Simulation summary

[DFT (r2SCAN)] alpha-Al2O3 (space group R-3c), Pt on Al's site, in its lowest form at each charge (remark: not checked against measurements): lowest eigenvalue of the elastic dipole tensor in charge state +1, with the Fermi level at the VBM (positive for lattice expansion) = 8.8 eV, median eigenvalue of P_ij for q = +1 and E_F = E_v (positive = lattice expansion) = 8.8 eV, P_max(q = +1, E_F = E_VBM), largest eigenvalue of the elastic dipole tensor (positive = expansion) = 15.7 eV